First-principles data

rhombohedral VTe2 in No. 160 was studied in r2SCAN+D3(BJ)+SOC, where its net magnetic moment equals 0.34 μB/atom. Within DFT (LDA), B2 AlSc in No. 221 is found to have a density of states within about 0.4 eV of the Fermi level of 0.539 states/eV per atom. The (110) surface of Ba5Sr4Mg in P4/mmm (9.2 Å film) was studied in DFT (LDA), where its work function equals 1.00 eV. Within DFT (PBEsol), As substituting for Pb (site 1 of 2) in Pb3O4 in Pbam (1 in 12) is found to have a substitution energy of -0.60 eV.